crystal  symmetry  case  theory  remark  result  measured
hexagonal SiGe2C  P-6m2  -  DFT-r2SCAN  -  volume 16.0 Å³/atom  -
Nb2WMo2  C2/m  +2.4% uniaxial strain along [010]  DFT-PBEsol  -  lattice constant a 13.04 Å; lattice constant b 4.597 Å; lattice constant c 2.744 Å; density 11.44 g/cm³; mean distance to the nearest neighbour 2.698 Å; shortest distance from Mo to its first shell of neighbours 2.663 Å  -
orthorhombic Mo2S3Se  Pmc21  -  r2SCAN+rVV10  doubtful: it includes the strain energy of another functional's geometry  energy relative to the Pmm2 order -2.013 meV/atom  -
Ga6InN7  R-3m  -  PET-OMat-S (machine-learned potential)  -  volume 10.2 Å³/atom  -
monoclinic BiMnS3  C2/m  +0.75% isotropic strain within the (010) plane  rev-vdW-DF2  -  net magnetic moment 0.00 μB/atom  -
rhombohedral Zn3InGaO6  R3m  -  DFT-PBE  -  volume 12.3 Å³/atom  -
tetragonal PbSnO2  P4mm  -  PBE+D3(BJ)  -  lattice constant a 3.919 Å; lattice constant c 4.859 Å; density 7.966 g/cm³; mean distance to the nearest neighbour 2.256 Å; shortest distance from Sn to its first shell of neighbours 2.221 Å; longest distance from Sn to its first shell of neighbours 2.221 Å  -
matlockite (PbFCl)  P4/nmm  -0.75% biaxial strain in the (001) plane  DFT-PBEsol  -  lattice constant a 4.031 Å; lattice constant c 7.255 Å; density 7.372 g/cm³; mean distance to the nearest neighbour 2.691 Å; shortest distance from Cl to its first shell of neighbours 3.042 Å; longest distance from Cl to its first shell of neighbours 3.554 Å  unstrained PbFCl (tetragonal, P4/nmm): density 7.05 g/cm³ (298 K); unstrained PbFCl (matlockite, P4/nmm): a = 4.106, c = 7.23 Å (299 K, X-ray diffraction)